With HSE06 on r2SCAN+rVV10 geometries, we obtain for P42/nmc-phase Hf0.5Zr0.5O2 whose cation sites are 3.12% Ba and whose O sites are 1.56% vacant, the vacancies compensating the dopant (coherent with the (111) plane of the polar phase at -2% biaxial strain, in its own most stable orientation, one SQS supercell (Zr16Hf15BaO63)) (remark: not checked against measurements; the tetragonal cell is distorted, and is tetragonal only on average) a highest occupied energy level vs. that of the ferroelectric Pca2_1 film, aligned on the anions of -0.01 eV and a CBM relative to the polar Pca21 film's CBM, anion-aligned of 0.22 eV.
With r²SCAN, we obtain for the sulfur-sulfur pair (S_{N}–S_{N}) in aluminum nitride (AlN) (minimum-energy configuration at every charge state) (remark: the pair may not be bound; not checked against measurements) a lowest principal value of the elastic dipole tensor for q = +1, EF = E_VBM (positive = expansive) of 31.1 eV, an intermediate principal value of the elastic dipole tensor (positive = expansive) for charge state +1, Fermi level at the VBM of 31.1 eV and a maximum eigenvalue of the elastic dipole tensor Pij for q = +1 and EF = E_VBM (positive = expansive) of 42.6 eV.
Calculations on Ni(dmap)2 adsorbed on Al/Ni-terminated NiAl(110) precovered with 21.9 Ni per nm² (1.64 nm² cell, dmap: 1-dimethylamino-2-propoxide) with optB88-vdW//rev-vdW-DF2 (remark: the same calculation in rev-vdW-DF2 missed its lab check on clean surfaces; it binds differently on the clean surface) yield a change in E_ads with respect to the pristine surface (positive = less strongly bound) of -0.69 eV.
With r2SCAN+rVV10//rev-vdW-DF2, we obtain for H2 adsorbate on RuSi(110) in the CsCl structure, terminated by both Ru and Si, carrying 6.2 preadsorbed P per nm² (simulation cell of 0.97 nm² in the surface plane) (remark: the same calculation in rev-vdW-DF2 missed its lab check on clean surfaces; it binds differently on the clean surface) a change in E_ads with respect to the pristine surface (positive = less strongly bound) of 0.40 eV.